DFT results

formula  space group  case  functional  remark  result
a bilayer of GaSe-type In2SeTe (Te-In-In-Se from the bottom) on GaSe-type In2SeTe (Se-In-In-Te from the bottom) sliding from AbbA BccB to AbbA CaaC stacking  -  sites lettered from the bottom, anions in capitals  LDA  not checked against measurements  energy per unit length of a shear soliton (FK model) 0.723 eV/nm; EDW (tensile wall, FK model) 1.194 eV/nm; tensile DW width (FK model) 5.16 nm
zinc-blende GaAs  -  chromium substituting for gallium, charge 0, spin 3/2, about C3v symmetry, nucleus: As with 4 Ga at 2.45 to 2.46 Å, 6.18 Å from the atom with the most spin, mean of 6 alike  PBEsol on HSE06 geometries  -  atomic spin population (Voronoi partitioning) -0.013 electrons
α-Al2O3  -  chlorine substituting for oxygen next to germanium substituting for aluminum, charge +1, spin 1/2, about C1 symmetry, nucleus: O with 3 Al at 1.83 to 1.97 Å and 1 Ge at 2.01 Å, 2.01 Å from the atom with the most spin  HSE  this charge is never the stable one  isotropic hyperfine parameter a for ¹⁷O -130 MHz; anisotropic ¹⁷O hyperfine coupling constant b (A∥ = a + 2b) -21.9 MHz; ¹⁷O nuclear quadrupole coupling e²Qq/h 2.52 MHz; EFG asymmetry parameter η 0.86; atomic spin population (Voronoi partitioning) 0.130 electrons; integrated s spin density inside the atomic PAW sphere 0.015 electrons
free-standing (101) slab of polar orthorhombic (Pca21) ZrO2 with 8 cation layers  -  polar c axis, coverage of 1 HF per 37 Å² on each face  r2SCAN+rVV10  not checked against measurements; it may have no barrier to the lower form; sensitive to the arrangement of H; only metastable; the k-mesh can miss a band edge  ionization potential of the positively poled surface 5.79 eV; ionization potential (IP) of the negative polar face 7.74 eV; electron affinity (EA) on the face with positive polarisation charge 2.67 eV; EA (negative polar face) 4.62 eV; computed bandgap energy (counting any surface states) 3.12 eV
isolated Zr adatom at a close-packed step edge of Mo(110)  -  -  GGA-PBEsol  -  energy at the lower step edge relative to the terrace -1.043 eV
diamond cubic Si  Fd-3m  Au on Si's site next to interstitial Fe, in its lowest form at each charge  HSE  the spin is unsure  relaxation volume in charge state +1 with the Fermi level at the valence band maximum 8.6 Å3; ΔV_rel (q = +1, EF = EC) 5.8 Å3; (dE_f/dε_∥)_min over orientations, (001) biaxial strain, tension positive, q = +1, EF = E_VBM -89 meV/%; upper bound over defect orientations of the formation energy change per unit tensile biaxial strain in the (001) plane, charge +1, Fermi level at VBM -21 meV/%; dE_f/dε for uniaxial stress ∥ [110] (ε > 0 in tension, q = +1, EF = E_VBM, min. over orientations) -80 meV/%; maximum strain derivative of the defect formation energy over orientations, uniaxial tension along [110], charge state +1, Fermi level at the VBM 34 meV/%
the first intermediate in the aqueous cleavage of the Ge-Ge bond of Ge(GeH3)(OH)2-GeH3 (a cluster model of germanium) by OH⁻  -  no further explicit waters, etchant at 1 mol/L, associative path; at this point: adduct  B3LYP-D4/C-PCM  -  interatomic distance r(Ge-Ge) for the bond to the departing group 2.454 Å
Cu  Fm-3m  free-standing 1.14 nm thick (110) film, 9 atomic layers, with 5.5 O atoms/nm² adsorbed in an ordered layer on the top face, 300 K, current along [001]  PBEsol on rescaled r2SCAN geometries  not checked against measurements  ballistic conductance per unit width G/W 9.23 G₀/nm; ballistic Landauer conductance per cross-sectional area G/A 0.630 ×10¹⁵ S/m²; specific ballistic conductance (G/A) divided by its bulk value 0.564; σ/σ_bulk (same constant τ) 0.325; G_bal/G_bal,clean along the same crystal direction 0.650